When a Zn atom (bonded to 4 O at 1.91 to 2.06 Å) in amorphous In-Ga-Zn-O (In:Ga:Zn = 2:1:2) (quenched sample no. 7, free of defects) is calculated with r2SCAN with semicore states (remark: such values missed their lab check; a learned potential made the glass), the ⁶⁷Zn NMR quadrupolar coupling parameter C_Q is 16.9 MHz.
When a Zn atom (bonded to 5 O at 1.99 to 2.16 Å) in amorphous In-Zn oxide (In:Zn = 1:5) (defect-free, quenched sample 5) is calculated with r2SCAN with semicore states (remark: such values missed their lab check; a learned potential made the glass; the sign means little, as η is near 1), the ⁶⁷Zn NMR quadrupolar coupling parameter C_Q is 12.1 MHz.
When a Zn atom (bonded to 3 O and 1 H; to 4 O without the defect; 1.51 Å from the defect) at an O vacancy holding one H (charge -1; as H on metal; the missing O was bonded to 2 In and 2 Zn; nearest metals Zn at 1.5 Å, In at 1.7 Å, Zn at 2.1 Å, In at 2.5 Å and In at 3.5 Å) in amorphous In-Ga-Zn-O (In:Ga:Zn = 2:1:3) is calculated with r2SCAN meta-GGA (remark: such values missed their lab check; a learned potential made the glass; it may ionize in a larger cell; metals trap two of the electrons, and in HSE06 such forms are almost never as stable as charge +1), the ⁶⁷Zn NMR quadrupolar coupling parameter C_Q is 26.1 MHz and the quadrupole asymmetry parameter η is 0.10.
We ran r2SCAN meta-GGA on a Zn atom (bonded to 4 O; 3.53 Å from the defect) at interstitial H (charge -1; as a hydroxyl; nearest metals Zn at 2.4 Å, Zn at 2.6 Å, In at 2.7 Å, In at 2.8 Å and In at 2.8 Å) in amorphous indium zinc oxide with an atomic In:Zn ratio of 2:1 (remark: such values missed their lab check; a learned potential made the glass; it may ionize in a larger cell; metals trap two of the electrons, and in HSE06 such forms are almost never as stable as charge +1) and found that its ⁶⁷Zn NMR quadrupolar coupling parameter C_Q is 17.5 MHz and its quadrupole asymmetry parameter η is 0.84.